DFT results

We ran r²SCAN on Fe2NiPd6 (space group Fmmm) and found that its 11 component of the elastic stiffness tensor in Voigt notation is 238 GPa, its 12 component of the elastic stiffness tensor in Voigt notation is 166 GPa, its 13 component of the elastic stiffness tensor in Voigt notation is 137 GPa, its 22 component of the elastic stiffness tensor in Voigt notation is 232 GPa, its 23 component of the elastic stiffness tensor in Voigt notation is 160 GPa and its 33 component of the elastic stiffness tensor in Voigt notation is 239 GPa. We ran r²SCAN+U on Na2CaPuCl8 (space group P2/m) and found that its occupation n_6d per Pu atom is 2.2, its occupation n_5f per Pu atom is 4.8, its band center ε_5f − E_VBM of occupied Pu states is -2.07 eV, its occupation n_3p per Cl atom is 5.5 and its band center ε_3p − E_VBM of occupied Cl states is -1.55 eV.